Hg₂SiTe₄ (space group P1); PBEsol; me* 0.14 m0
CH₂ClI (space group Pna2₁), under biaxial strain of -1% in the (001) plane; r2SCAN+D3(BJ); me* 1.33 m0